DFT results

Q: What does r²SCAN give for an O atom (bonded to 1 In, 1 Ga and 1 Zn; 2.86 Å from the defect) at interstitial H (charge -1; as H on metal; nearest metals Ga at 1.6 Å, In at 2.2 Å, Zn at 3.5 Å, Zn at 3.8 Å and In at 4.0 Å) in low-density amorphous InGaZnO4 (4.75 g/cm³) (remark: such values missed their lab check; a learned potential made the glass; usually not the lowest form at this charge)?
A: The quadrupole coupling C_Q of ¹⁷O is 4.99 MHz and the field-gradient asymmetry η is 0.17.